{"compound": "isolated system of one neutral indium atom and one neutral mercury atom", "system": "lowest potential curve found, separated-atom asymptote set to zero", "method": "scalar-relativistic Hartree-Fock", "remark": "not checked against measurements", "interaction energy at a separation of 0.9 Å [eV]": 522.4, "interaction energy at a separation of 1 Å [eV]": 335.4, "interaction energy at a separation of 1.1 Å [eV]": 219.7, "interaction energy at a separation of 1.2 Å [eV]": 146.1, "interaction energy at a separation of 1.3 Å [eV]": 95.94, "interaction energy at a separation of 1.4 Å [eV]": 63.15}
{"compound": "an isolated pair of neutral Ti and Pb atoms", "system": "lowest electronic state found, relative to the separate atoms", "method": "scalar-relativistic Hartree-Fock", "remark": "not checked against measurements; lacks spin-orbit coupling, which matters here", "interaction energy at a separation of 1.6 Å [eV]": 21.44, "interaction energy at a separation of 1.8 Å [eV]": 10.69, "interaction energy at a separation of 2 Å [eV]": 5.050, "interaction energy at a separation of 2.2 Å [eV]": 1.917, "interaction energy at a separation of 2.4 Å [eV]": 0.347}
{"compound": "isolated system of one neutral argon atom and one neutral antimony atom", "system": "lowest potential curve found, separated-atom asymptote set to zero", "method": "scalar-relativistic Hartree-Fock", "remark": "not checked against measurements", "interaction energy at a separation of 2 Å [eV]": 5.905, "interaction energy at a separation of 2.2 Å [eV]": 3.873, "interaction energy at a separation of 2.4 Å [eV]": 2.672, "interaction energy at a separation of 2.6 Å [eV]": 1.618, "interaction energy at a separation of 2.8 Å [eV]": 0.973, "interaction energy at a separation of 3 Å [eV]": 0.581}
{"compound": "isolated system of one neutral carbon atom and one neutral silicon atom", "system": "lowest potential curve found, separated-atom asymptote set to zero", "method": "scalar-relativistic MP2", "remark": "not checked against measurements", "interaction energy at a separation of 0.7 Å [eV]": 85.74, "interaction energy at a separation of 0.8 Å [eV]": 54.83, "interaction energy at a separation of 0.9 Å [eV]": 34.76, "interaction energy at a separation of 1 Å [eV]": 20.72, "interaction energy at a separation of 1.1 Å [eV]": 11.01, "interaction energy at a separation of 1.4 Å [eV]": -1.668}
{"compound": "isolated system of one neutral lithium atom and one neutral cobalt atom", "system": "lowest potential curve found, separated-atom asymptote set to zero", "method": "scalar-relativistic PBE0", "remark": "not checked against measurements", "interaction energy at a separation of 0.07 Å [eV]": 10046.9, "interaction energy at a separation of 0.1 Å [eV]": 5903.6, "interaction energy at a separation of 0.125 Å [eV]": 4138.3, "interaction energy at a separation of 0.15 Å [eV]": 3040.8, "interaction energy at a separation of 0.2 Å [eV]": 1771.4, "interaction energy at a separation of 0.25 Å [eV]": 1093.9}
{"compound": "isolated system of one neutral strontium atom and one neutral cadmium atom", "system": "lowest potential curve found, separated-atom asymptote set to zero", "method": "scalar-relativistic ωB97M-V", "remark": "not checked against measurements", "interaction energy at a separation of 2.2 Å [eV]": 4.335, "interaction energy at a separation of 2.4 Å [eV]": 2.701, "interaction energy at a separation of 2.6 Å [eV]": 1.576, "interaction energy at a separation of 2.8 Å [eV]": 0.883, "interaction energy at a separation of 3 Å [eV]": 0.462, "interaction energy at a separation of 3.25 Å [eV]": 0.168}
{"compound": "an isolated pair of neutral Ar and Y atoms", "system": "lowest electronic state found, relative to the separate atoms", "method": "scalar-relativistic CCSD(T)", "remark": "not checked against measurements", "interaction energy at a separation of 0.35 Å [eV]": 3519.0, "interaction energy at a separation of 0.4 Å [eV]": 2518.7, "interaction energy at a separation of 0.45 Å [eV]": 1789.6, "interaction energy at a separation of 0.5 Å [eV]": 1306.0, "interaction energy at a separation of 0.6 Å [eV]": 757.8, "interaction energy at a separation of 0.7 Å [eV]": 478.5}
{"compound": "isolated system of one neutral niobium atom and one neutral silver atom", "system": "lowest potential curve found, separated-atom asymptote set to zero", "method": "scalar-relativistic LDA", "remark": "not checked against measurements", "interaction energy at a separation of 0.7 Å [eV]": 938.4, "interaction energy at a separation of 0.8 Å [eV]": 550.2, "interaction energy at a separation of 0.9 Å [eV]": 326.9, "interaction energy at a separation of 1 Å [eV]": 199.7, "interaction energy at a separation of 1.1 Å [eV]": 124.9, "interaction energy at a separation of 1.2 Å [eV]": 79.26}
{"compound": "isolated system of one neutral cobalt atom and one neutral rubidium atom", "system": "lowest potential curve found, separated-atom asymptote set to zero", "method": "scalar-relativistic Hartree-Fock", "remark": "not checked against measurements", "interaction energy at a separation of 0.25 Å [eV]": 10219.9, "interaction energy at a separation of 0.3 Å [eV]": 6771.8, "interaction energy at a separation of 0.35 Å [eV]": 4478.4, "interaction energy at a separation of 0.4 Å [eV]": 3083.9, "interaction energy at a separation of 0.45 Å [eV]": 2215.4, "interaction energy at a separation of 0.5 Å [eV]": 1627.0}
{"compound": "isolated system of one neutral gallium atom and one neutral bromine atom", "system": "lowest potential curve found, separated-atom asymptote set to zero", "method": "scalar-relativistic CCSD(T)", "remark": "not checked against measurements", "interaction energy at a separation of 0.35 Å [eV]": 4751.8, "interaction energy at a separation of 0.4 Å [eV]": 3305.6, "interaction energy at a separation of 0.45 Å [eV]": 2376.7, "interaction energy at a separation of 0.5 Å [eV]": 1729.5, "interaction energy at a separation of 0.6 Å [eV]": 977.4, "interaction energy at a separation of 0.7 Å [eV]": 556.9}
{"compound": "isolated system of one neutral argon atom and one neutral titanium atom", "system": "lowest potential curve found, separated-atom asymptote set to zero", "method": "scalar-relativistic ωB97M-V", "remark": "not checked against measurements", "interaction energy at a separation of 0.5 Å [eV]": 862.3, "interaction energy at a separation of 0.6 Å [eV]": 519.6, "interaction energy at a separation of 0.7 Å [eV]": 323.8, "interaction energy at a separation of 0.8 Å [eV]": 198.8, "interaction energy at a separation of 0.9 Å [eV]": 124.5, "interaction energy at a separation of 1 Å [eV]": 83.06}
{"compound": "isolated system of one neutral scandium atom and one neutral krypton atom", "system": "lowest potential curve found, separated-atom asymptote set to zero", "method": "scalar-relativistic ωB97M-V", "remark": "not checked against measurements", "interaction energy at a separation of 1.2 Å [eV]": 64.67, "interaction energy at a separation of 1.3 Å [eV]": 44.92, "interaction energy at a separation of 1.4 Å [eV]": 31.53, "interaction energy at a separation of 1.5 Å [eV]": 22.22, "interaction energy at a separation of 1.6 Å [eV]": 15.67, "interaction energy at a separation of 1.8 Å [eV]": 7.753}
{"compound": "an isolated pair of neutral Ne and Ag atoms", "system": "lowest electronic state found, relative to the separate atoms", "method": "scalar-relativistic LDA", "remark": "not checked against measurements", "interaction energy at a separation of 0.2 Å [eV]": 8708.0, "interaction energy at a separation of 0.25 Å [eV]": 5355.0, "interaction energy at a separation of 0.3 Å [eV]": 3497.8, "interaction energy at a separation of 0.35 Å [eV]": 2414.7, "interaction energy at a separation of 0.4 Å [eV]": 1736.8, "interaction energy at a separation of 0.45 Å [eV]": 1265.8}
{"compound": "isolated system of one neutral scandium atom and one neutral hafnium atom", "system": "lowest potential curve found, separated-atom asymptote set to zero", "method": "scalar-relativistic LDA", "remark": "not checked against measurements", "interaction energy at a separation of 0.3 Å [eV]": 8551.3, "interaction energy at a separation of 0.35 Å [eV]": 5693.3, "interaction energy at a separation of 0.4 Å [eV]": 3892.2, "interaction energy at a separation of 0.45 Å [eV]": 2707.5, "interaction energy at a separation of 0.5 Å [eV]": 1929.1, "interaction energy at a separation of 0.6 Å [eV]": 1050.5}
{"compound": "isolated system of one neutral technetium atom and one neutral palladium atom", "system": "lowest potential curve found, separated-atom asymptote set to zero", "method": "scalar-relativistic ωB97M-V", "remark": "not checked against measurements", "interaction energy at a separation of 2.2 Å [eV]": -1.360}
{"compound": "isolated system of one neutral rubidium atom and one neutral tantalum atom", "system": "lowest potential curve found, separated-atom asymptote set to zero", "method": "scalar-relativistic r2SCAN", "remark": "not checked against measurements; lacks spin-orbit coupling, which matters here", "interaction energy at a separation of 1.8 Å [eV]": 8.651, "interaction energy at a separation of 2 Å [eV]": 3.849, "interaction energy at a separation of 2.2 Å [eV]": 1.682, "interaction energy at a separation of 2.4 Å [eV]": 0.486, "interaction energy at a separation of 2.6 Å [eV]": -0.198, "interaction energy at a separation of 2.8 Å [eV]": -0.577}